Computed values

r2SCAN+rVV10 predicts that La-substituted polar orthorhombic ZrO2 with La on 6.25% of cation sites and 1.56% of the O sites vacant to compensate it (clamped to the polar phase's (001) plane at +1% biaxial strain, in its own lowest orientation, one quasi-random Zr30La2O63 cell) has an effective coordination number of La of 6.5, a mean bond length of La of 2.399 Å, an effective coordination number of Zr of 6.5, a mean bond length of Zr of 2.146 Å, an effective coordination number of O of 3.3 and a mean bond length of O of 2.151 Å.
r2SCAN+rVV10 gives polar orthorhombic (Pca21) Hf0.5Zr0.5O2 with La on 12.5% of the cation sites and Mo on 6.25% of the cation sites (stress-free, one quasi-random Hf13Zr13La4Mo2O64 cell) an effective coordination number of La of 6.8, a mean bond length of La of 2.386 Å, an effective coordination number of Hf of 6.5, a mean bond length of Hf of 2.130 Å, an effective coordination number of Zr of 6.4 and a mean bond length of Zr of 2.143 Å.